First-principles data

MoBr<sub>4</sub>(ads) on Mo<sub>5</sub>Si<sub>3</sub>(110) with Si termination was studied in RPBE//rev-vdW-DF2 (remark: the same calculation in rev-vdW-DF2 missed its lab check on binding energies; some starts fell apart, so it may be short-lived), where its harmonic free energy of adsorption at 10 Pa (200 °C) equals 0.02 eV, its harmonic free energy of adsorption at 10 Pa (300 °C) equals 0.30 eV and its harmonic free energy of adsorption at 10 Pa (400 °C) equals 0.59 eV.

Cu(hfac)(cod) adsorbed on Al/Cu-terminated η2-CuAl(001) (axes b < c < a) (cod: 1,5-cyclooctadiene, hfac: hexafluoroacetylacetonate) was studied in optB88-vdW//rev-vdW-DF2 (remark: the same calculation in rev-vdW-DF2 missed its lab check on binding energies; an adsorbed state has a lower form, perhaps behind a barrier; some starts fell apart, so it may be short-lived), where its harmonic free energy of adsorption at 10 Pa (200 °C) equals -2.08 eV, its harmonic free energy of adsorption at 10 Pa (300 °C) equals -1.76 eV and its harmonic free energy of adsorption at 10 Pa (400 °C) equals -1.44 eV.

Within rev-vdW-DF2, the cyclo[CH<sub>2</sub>CH<sub>2</sub>CH<sub>2</sub>CH<sub>2</sub>CH<sub>2</sub>CH<sub>2</sub>] surface species on rhodium (100) (remark: this method missed its lab check on binding energies) is found to have a harmonic free energy of adsorption at 10 Pa (200 °C) of 0.32 eV, a harmonic free energy of adsorption at 10 Pa (300 °C) of 0.55 eV and a harmonic free energy of adsorption at 10 Pa (400 °C) of 0.77 eV.

Within optB88-vdW//rev-vdW-DF2, Al(CH<sub>3</sub>)<sub>3</sub>(ads) on NiAl(100) with Al termination (remark: the same calculation in rev-vdW-DF2 missed its lab check on binding energies; some starts fell apart, so it may be short-lived) is found to have a harmonic free energy of adsorption at 10 Pa (200 °C) of -0.03 eV, a harmonic free energy of adsorption at 10 Pa (300 °C) of 0.26 eV and a harmonic free energy of adsorption at 10 Pa (400 °C) of 0.55 eV.

Within optB88-vdW//rev-vdW-DF2, H<sub>2</sub>O/D0_23-ZrAl<sub>3</sub>(110) (Al-terminated) (remark: the same calculation in rev-vdW-DF2 missed its lab check on binding energies) is found to have a harmonic free energy of adsorption at 10 Pa (200 °C) of 0.50 eV, a harmonic free energy of adsorption at 10 Pa (300 °C) of 0.71 eV and a harmonic free energy of adsorption at 10 Pa (400 °C) of 0.92 eV.

Within optB88-vdW//rev-vdW-DF2, Pt(111) with adsorbed SiF<sub>2</sub>(CH<sub>3</sub>)<sub>2</sub> (remark: the same calculation in rev-vdW-DF2 missed its lab check on binding energies) is found to have a harmonic free energy of adsorption at 10 Pa (200 °C) of 0.63 eV, a harmonic free energy of adsorption at 10 Pa (300 °C) of 0.86 eV and a harmonic free energy of adsorption at 10 Pa (400 °C) of 1.08 eV.

Within optB88-vdW//rev-vdW-DF2, the CH<sub>2</sub>CH<sub>2</sub>CH<sub>2</sub>CH<sub>2</sub>CH<sub>2</sub> ring adsorbed on Si/Ti-terminated Ti<sub>5</sub>Si<sub>3</sub>(0001) (remark: the same calculation in rev-vdW-DF2 missed its lab check on binding energies; the program warned about an electronic state) is found to have a harmonic free energy of adsorption at 10 Pa (200 °C) of 0.64 eV, a harmonic free energy of adsorption at 10 Pa (300 °C) of 0.91 eV and a harmonic free energy of adsorption at 10 Pa (400 °C) of 1.17 eV.

SiCl3OCH3 adsorbed on Si-terminated ZrSi2(021) (axes c < a < b) was studied in rev-vdW-DF2 (remark: this method missed its lab check on binding energies; an adsorbed state has a lower form, perhaps behind a barrier), where its harmonic free energy of adsorption at 10 Pa (200 °C) equals 0.84 eV, its harmonic free energy of adsorption at 10 Pa (300 °C) equals 1.09 eV and its harmonic free energy of adsorption at 10 Pa (400 °C) equals 1.34 eV.

Within optB88-vdW//rev-vdW-DF2, Al(C<sub>2</sub>H<sub>5</sub>)<sub>2</sub>I on the θ-CuAl<sub>2</sub>(101) surface terminated by Al and Cu (remark: the same calculation in rev-vdW-DF2 missed its lab check on binding energies; a bond is so stretched that an adsorbate may be little more than its pieces) is found to have a harmonic free energy of adsorption at 10 Pa (200 °C) of -0.45 eV, a harmonic free energy of adsorption at 10 Pa (300 °C) of -0.19 eV and a harmonic free energy of adsorption at 10 Pa (400 °C) of 0.06 eV.

CH<sub>3</sub>CH(CH<sub>3</sub>)NH<sub>2</sub>(ads) on Ni<sub>2</sub>Al<sub>3</sub>(10-11) with Al termination was studied in rev-vdW-DF2 (remark: this method missed its lab check on binding energies), where its harmonic free energy of adsorption at 10 Pa (200 °C) equals -0.06 eV, its harmonic free energy of adsorption at 10 Pa (300 °C) equals 0.20 eV and its harmonic free energy of adsorption at 10 Pa (400 °C) equals 0.45 eV.

Al(EtCp) adsorbed on Al/Ru-terminated RuAl(110) was studied in RPBE//rev-vdW-DF2 (remark: the same calculation in rev-vdW-DF2 missed its lab check on binding energies), where its harmonic free energy of adsorption at 10 Pa (200 °C) equals -0.70 eV, its harmonic free energy of adsorption at 10 Pa (300 °C) equals -0.42 eV and its harmonic free energy of adsorption at 10 Pa (400 °C) equals -0.14 eV.

Ni(111) with adsorbed NiCl<sub>2</sub> was studied in rev-vdW-DF2 (remark: this method missed its lab check on binding energies), where its harmonic free energy of adsorption at 10 Pa (200 °C) equals -1.91 eV, its harmonic free energy of adsorption at 10 Pa (300 °C) equals -1.65 eV and its harmonic free energy of adsorption at 10 Pa (400 °C) equals -1.40 eV.